Calculated properties

[r²SCAN-D4//ωB97X-D3(BJ)] gaseous RhBr2, name: rhodium dibromide (remark: not checked against measurements; this method's vertical and adiabatic electronic energies are in an impossible order, so at least one is poor): vertical IE = 9.23 eV
[PBE0-D3(BJ)//ωB97X-D3(BJ)] gaseous GeF(hmds), name: (bis(trimethylsilyl)amido)fluorogermanium (remark: not checked against measurements): vertical IE = 8.85 eV, adiabatic ionization energy = 8.19 eV, EA (vertical) = 0.28 eV, adiabatic electron affinity Eea = 0.72 eV, vertical detachment energy (VDE) of the anion = 1.26 eV
[B2GP-PLYP-D3(BJ)//ωB97X-D3(BJ)] gaseous BMe2(NC4H8), name: dimethyl(pyrrolidino)borane: vertical IE = 8.68 eV
[r²SCAN-D4//ωB97X-D3(BJ)] gaseous SbMe2(NEt2), name: (diethylamido)dimethylantimony (remark: not checked against measurements): vertical IE = 7.32 eV, adiabatic ionization energy = 6.79 eV
[PBE0-D3(BJ)//ωB97X-D3(BJ)] gaseous IrCp(vtms)(CO), name: carbonyl(cyclopentadienyl)(vinyltrimethylsilane)iridium (remark: not checked against measurements): vertical IE = 7.42 eV, adiabatic ionization energy = 6.89 eV
[PBE0-D3(BJ)//ωB97X-D3(BJ)] gaseous Mn(OH)(Me-amd), name: (N,N'-dimethylacetamidinato)(hydroxo)manganese (remark: not checked against measurements): vertical IE = 7.50 eV, adiabatic ionization energy = 7.08 eV, adiabatic electron affinity Eea = 0.02 eV, vertical detachment energy (VDE) of the anion = 0.27 eV
[CCSD(T)//ωB97X-D3(BJ)] gaseous AsCl2(OtBu), name: (tert-butoxy)dichloroarsine (remark: not checked against measurements): vertical IE = 10.25 eV, adiabatic electron affinity Eea = 1.39 eV, vertical detachment energy (VDE) of the anion = 3.33 eV
[PBE0-D3(BJ)//ωB97X-D3(BJ)] gaseous MnCp(CO)(OH2), name: aqua(carbonyl)(cyclopentadienyl)manganese (remark: not checked against measurements; a ground state's spin is unsure): vertical IE = 6.06 eV, adiabatic ionization energy = 5.59 eV, EA (vertical) = 0.28 eV, EA_ad (anion is a loosely bound fragment complex) = 0.86 eV